| formula | case | functional | remark | result |
|---|---|---|---|---|
| adsorbate-free Si(001)-(2×1) strained biaxially by −3.0% in the surface plane | reaction Si2H6(g) → Si2H5* + H* (dissociative adsorption) at the two atoms of one dimer (bare Si and bare Si), lateral cell area of 2.22 nm² | HSE06-D3(BJ)//r2SCAN+rVV10 | not checked against measurements | adsorption energy before reaction (negative if bound) -0.84 eV; reaction energy (from the separated reactants to the product) -2.71 eV |
| hydroxylated α-quartz SiO$_2$(0001) with 9.7 geminal silanols per nm² | etch step (*O)2Si(OH)2 + HF(g) → (*O)SiF(OH)2 + *OH (HF breaking the Si-O back bond), A = 1.44 nm² per surface cell | RPBE//r2SCAN+rVV10 | not checked against measurements | adsorption energy before reaction (negative if bound) -0.29 eV; reaction energy (from the separated reactants to the product) 0.43 eV; reaction energy (from the separated reactants to the product, at the best site found) 0.07 eV |